{"formula": "interstitial H near the interface of SiO2 on relaxed Si0.25Ge0.75(001)", "case": "8.6 Å into the Si0.25Ge0.75 from interface 1, bonded to 1 Ge + 1 Si at charge +1, bonded to 1 Si at charge -1", "xc": "HISS", "remark": "one site in one model; a metastable level in HSE06; the same calculation in HSE06 missed its lab check", "energy of the +1/0 transition level relative to the valence-band edge of Si0.25Ge0.75 [eV]": 0.81, "energy of the 0/-1 transition level relative to the valence-band edge of Si0.25Ge0.75 [eV]": 0.29}